| Crystal | Space group | System | Method | Remark | Result |
|---|---|---|---|---|---|
| MgCdSe₂ | Pmc2₁, #26 | Zn substitutional on Cd, site fraction 1/8 | r2SCAN+rVV10 | doubtful: it includes the strain energy of another functional's geometry | substitution energy -0.11 eV |
| LiAgSc2Se4 | I-4 | - | PET-OMAD-S (machine-learned potential) | - | volume 26.1 Å³/atom |
| TaAs₂ (010) | C2/m, #12 | slab thickness = 6.7 Å | r2SCAN | doubtful | work function 4.70 eV |
| In2Al6As3Sb5 | R3m | Te substituting for Sb (site 5 of 5), 1 in 15 | PET-MAD-S 1.6 (machine-learned potential) | - | substitution energy -0.37 eV |